At the LDA level, the polar o-phase of HfO$_2$ (Pca2₁) ((011) film at -1% in-plane biaxial strain, single-domain switching, polar and nonpolar (spacer) layers trading places) (remark: the same calculation in r2SCAN+rVV10 missed its lab check; real films switch at far lower fields) shows an intrinsic coercive field from the path's steepest slope (forward) of 18.7 MV/cm and an intrinsic coercive field from the path's steepest slope (backward) of 18.7 MV/cm. According to r²SCAN, an yttrium substitutional on lithium in LiNbO3-type LiTaO$_3$ has a unpaired electrons (charge +2) of 0.0 and a unpaired electrons (charge +1) of 1. According to LAK on r²SCAN geometries, an O atom (bonded to 2 Ga and 1 Zn; 2.76 Å from the defect) at interstitial H (charge -1; as H on metal; nearest metals Zn at 1.7 Å, Zn at 1.9 Å, Ga at 2.4 Å, Ga at 3.2 Å and Zn at 3.3 Å) in amorphous gallium zinc oxide with an atomic Ga:Zn ratio of 1:1 (remark: such values missed their lab check; a learned potential made the glass; usually not the lowest form at this charge) has a quadrupole coupling C_Q of ¹⁷O of 4.58 MHz. At the r²SCAN+rVV10 level, a wurtzite-type Zn$_{0.67}$Mg$_{0.33}$O(0001) capacitor with Ti-terminated TiN(111) electrodes at zero bias (8 cation planes thick, ordered alloy with zigzag chains of the rarer cation, rock-salt TiN strained to fit the film, single domain, planes counted from the interface that the polarization points away from) (remark: not checked against measurements; the electrode is strained by up to 6.1%; an interface reacted) shows a density of states at the Fermi level in cation plane 7 of 0.025 per eV per cation and a density of states at the Fermi level in cation plane 8 of 0.061 per eV per cation. According to r²SCAN with semicore states, a Zn atom (bonded to 4 O at 1.90 to 2.08 Å) in amorphous indium zinc oxide with an atomic In:Zn ratio of 2:1 (defect-free, melt-quenched sample 2) (remark: such values missed their lab check; a learned potential made the glass; the sign means little, as η is near 1) has a quadrupole coupling C_Q of ⁶⁷Zn of 25.3 MHz. At the PBEsol (partly with r²SCAN force constants) + T-matrix and Boltzmann transport level, a nitrogen interstitial defect in zinc-blende Ge$_{0.5}$Si$_{0.5}$ (space group F$\bar{4}$3m) (ordered host, 1×10²⁰ defects per cm³ in charge state -1, excluding free-carrier scattering) (remark: the same calculation in r2SCAN missed its lab check on dopants that give free carriers; from a small supercell, whose images affect the defect strongly; the real, disordered material conducts heat much less well) shows a lattice thermal conductivity at 300 K (free paths limited by boundaries to 20 nm) of 6.95 W/(m K), a lattice thermal conductivity at 300 K (free paths limited by boundaries to 100 nm) of 13.3 W/(m K) and a lattice thermal conductivity at 300 K (free paths limited by boundaries to 1000 nm) of 21.7 W/(m K). According to transition-state theory on HSE06-D3(BJ)//r²SCAN+rVV10, the reaction [C2H5O]* + MoO2Cl2 → Cl* + [C2H5O]MoO2Cl at a full inhibitor layer of ethanol (bound by EtOH + OH* → C2H5O* + H2O; 4.1 per nm²) on amorphous TiO$_2$ with 4.1 OH/nm² (supercell area 1.46 nm², p$_{gas}$ = 10 Pa) (remark: not checked against measurements; in the adsorbed product the ligand only bridges to the surface; one patch of a glass that a learned potential made; with estimated vibrations) has a Arrhenius activation energy of desorption of the gaseous product (400 °C) of 0.90 eV and a log10 of the rate constant of desorption of the gaseous product in s⁻¹ (400 °C) of 12.3. According to scalar-relativistic Hartree-Fock, a pair of neutral Ag and Ir atoms in vacuum (lowest state found, referenced to the free atoms) (remark: not checked against measurements) has an interaction energy (0.9 Å apart) of 436.4 eV and an interaction energy (1 Å apart) of 269.3 eV. At the LDA level, (Al + F)-doped rutile TiO$_2$ (8-f.u. cell, 2 Ti replaced with Al, 2 O replaced with F) (stress-free monoclinic cell (Cm), most stable ordering examined, axes of the rutile prototype with a ≤ b, constant-strain values for one domain at 0 K) (remark: the same calculation in r2SCAN+rVV10 missed its lab check; undoped rutile TiO2 comes out much too soft) shows a mean static permittivity of 51.7, a static permittivity along a of 43.8, a static permittivity along b of 43.8 and a static permittivity along c of 67.4. According to HSE06+D3(BJ)//r²SCAN+rVV10, an isolated Pd adatom on single-layer WSe$_2$ (without surface reaction) (remark: the same calculation in r2SCAN+rVV10 missed its lab check) has a binding energy against the free atom (positive if bound) of 2.04 eV. At the a collision-limit estimate on CCSD(T)//PBE0-D3(BJ) level, the gas-phase reaction RuCp(dmpd) → RuCp + dmpd (dmpd: 2,4-dimethylpentadienyl) (remark: not checked against measurements) shows a log10 of an upper bound on the high-pressure rate constant in s⁻¹ (200 °C) of -38.3, a log10 of an upper bound on the high-pressure rate constant in s⁻¹ (300 °C) of -27.9 and a log10 of an upper bound on the high-pressure rate constant in s⁻¹ (400 °C) of -20.7. According to ωB97M-V//ωB97X-D3(BJ), the gas-phase DEA channel RhH(PF$_3$)$_4$ + e⁻ → RhH(PF$_3$)$_3$⁻ + PF$_3$ (remark: not checked against measurements) has a thermochemical threshold energy at 0 K of -0.65 eV. According to DD-RSH-CAM, a germanium substitutional on titanium in tetragonal BaTiO$_3$ (remark: the perfect host is probably unstable at 0 K; this charge state isn't settled) has a distance from the Ge atom to its nearest neighbour, O (charge -2) of 1.92 Å and a displacement of the Ge atom from the lattice site (charge -2) of 0.16 Å. According to r²SCAN, ordinary oxygen site in the vicinity of the interface of amorphous HfO$_2$ on amorphous In$_2$O$_3$ (0.6 Å into the amorphous In2O3 from interface 1, total charge +1, reaction: O-H → H on another O, sought towards the channel's middle) (remark: one path at one site in one model; only H's modes are counted, with one too many at the saddle; not checked against measurements) has a zero-point correction to the forward barrier (with hydrogen) of -0.086 eV, a zero-point correction to the forward barrier (with deuterium) of -0.061 eV, a zero-point correction to the reverse barrier (with hydrogen) of -0.096 eV, a zero-point correction to the reverse barrier (with deuterium) of -0.068 eV, a zero-point correction to the reaction energy (with hydrogen) of 0.010 eV and a zero-point correction to the reaction energy (with deuterium) of 0.007 eV. According to RPBE//r²SCAN+rVV10, bis(dimethylamino)dimethylsilane adsorbed on clean (0001) facet of Co (cell footprint 0.84 nm²) (remark: not checked against measurements; crowded by its periodic images) has a molecular adsorption energy (negative if bound) of 1.05 eV. According to ωB97M-V//ωB97X-D3(BJ), gaseous Ni(PH3) (name: (phosphine)nickel) (remark: not checked against measurements; the double hybrid and the other functionals disagree) has a vertical electron affinity of 0.02 eV and an adiabatic electron affinity of 0.39 eV.